Computed values

compound; space group; functional; result
C13H18N4S; P-1; r2SCAN+rVV10; "distance between the nearest carbon and hydrogen atoms 1.09 angstrom; nearest-neighbour N–N distance 1.27 angstrom; distance between the nearest carbon and nitrogen atoms 1.36 angstrom; nearest-neighbour C–C distance 1.39 angstrom; distance between the nearest carbon and sulfur atoms 1.66 angstrom"
ordered Ta0.25Nb0.75Se2; Pm; r2SCAN+rVV10; "distance between the nearest tantalum and selenium atoms 2.59 angstrom; distance between the nearest niobium and selenium atoms 2.60 angstrom"